Simulation summary

compound & symmetry & system & functional & remark & result \\
\hline
diamond cubic Si & Fd-3m & Se on Si's site next to interstitial H, charge +1, C3v symmetry, local vibrational mode: the highest of 2, mainly a stretch of Si-H & r²SCAN & - & harmonic wavenumber 1966 cm-1; harmonic wavenumber (64-site cell, one k-point) 1944 cm-1; harmonic wavenumber (D in place of the defect's H) 1411 cm-1; harmonic wavenumber (³⁰Si in place of ²⁸Si at a Si 1.51 Å from the defect's H) 1964 cm-1 \\
alpha-quartz silicon(IV) oxide & - & Sn–C defect pair (Sn$_{\mathrm{Si}}$–C$_{\mathrm{Si}}$), charge 0, C1 symmetry, local vibrational mode: the highest of 5, in a phonon gap & PBEsol at r2SCAN's lattice & its lab check passed, but had no case like this; the structure may be metastable in r2SCAN & harmonic wavenumber 998 cm-1 \\